First-principles data

crystal & symmetry & case & method & remark & result \\
\hline
Cu$_{2}$GaAlO$_{4}$ & P2/m, monoclinic & at 2.5 gigapascals & PBE & doubtful & hole effective mass (harmonic mean over directions) 1.102 mₑ \\
Ti$_{2}$V & P$\bar{6}$m2, hexagonal & - & SevenNet-0 (machine-learned potential) & without LO-TO splitting & top zone-centre optical mode 132 cm^-1 \\